Computed values

Within r²SCAN+rVV10 shifted to the HSE06 gap, C20H23N3O7 [P1, No. 1] is found to have an onset of direct absorption at 1 per μm of 2.92 eV, a calculated onset above band gap of 0.02 eV, an onset of direct absorption at 10 per μm of 3.00 eV, a direct absorption at 589 nm of 0.00 per μm and an efficiency of an ideal solar cell 0.5 μm thick by direct absorption of 3.6 %.
MnO4Ti [Cccm, No. 66] was studied in r²SCAN+U shifted to the HSE06 gap, where its onset of direct absorption at 1 per μm equals 3.56 eV, its calculated onset above band gap equals 0.31 eV, its onset of direct absorption at 10 per μm equals 3.88 eV, its direct absorption at 589 nm equals 0.00 per μm and its efficiency of an ideal solar cell 0.5 μm thick by direct absorption equals 1.3 %.